Simulation summary

Compound & Space group & System & Method & Remark & Result & experiment \\
\hline
Al2AsP (11-20) surface & R-3m & 16.4 Å film & r2SCAN & doubtful: it includes the strain energy of another functional's geometry & surface energy σ 0.8 J/m2 & - \\
TiW3 (100) surface & C2/m & 13.4 Å film & PET-OMAD-S (machine-learned potential) & - & surface energy σ 3.2 J/m2 & - \\
Al4AuCu & Cmme & - & PBEsol & - & volume 16 Å³/atom & - \\
ZrCl4 & P2/c & - & PBE & - & calculated largest Eg near the Fermi energy 3.572 eV; calculated E_LUMO − E_HOMO 3.572 eV & - \\
wurtzite InAs & P63mc & (11-20) surface, 6.4 Å film & PBEsol+D3(BJ) & - & electron affinity (EA) 4.2 eV & InAs (phase not stated): electron affinity 4.9 eV (vacuum-cleaved surface) \\
C3Hf2Ti (010) surface & Cmmm & 20.3 Å film & PBEsol & - & electronic DOS in a window of about ±0.2 eV centered on the Fermi energy 0.135 states/eV per atom & - \\
B2MgO6Ti & R-3 & magnesium-site silver, 1 in 4 & PBE & - & net spin magnetization integrated over the cell 1 Bohr magnetons; largest local spin magnetic moment μ_spin 0.442 Bohr magnetons & - \\
HfMg & R-3m & neutral magnesium monovacancy, 32-atom cell, Hf-rich & AM05 & doubtful: it includes the strain energy of another functional's geometry & formation enthalpy 2.2 eV & - \\
AgC2ZnZr (100) surface & I-4m2 & 8.1 Å film & revPBE & - & calculated bandgap 0.0 eV & - \\
Ni2MnIn & Fm-3m & neutral In vacancy, 32-atom cell, from the pure elements & PBEsol & - & formation enthalpy 2.6 eV & - \\
MgCd2HgSe4 & Pmm2 & - & HSE06@PBE & - & calculated bandgap 1.2 eV & - \\
AgCu2Sn (001) surface & Cmcm & 6.6 Å film & BLYP & doubtful & electronic DOS in a window of about ±0.2 eV centered on the Fermi energy 0.376 states/eV per atom & - \\